Calculated properties

Crystal & Symmetry & System & Functional & Result \\
\hline
Li$_8$O$_6$Pb & R-3, #148 & - & HSE06@PBE & calculated band gap 4.03 eV \\
HfO$_6$Sr$_2$Ti & Amm2, #38 & -1.5% biaxial strain in the (001) plane & PET-OMat-S+D3(BJ) (machine-learned potential) & elastic strain energy 5.975 meV per atom; mean in-plane normal stress in the tension-positive convention -4.949 GPa \\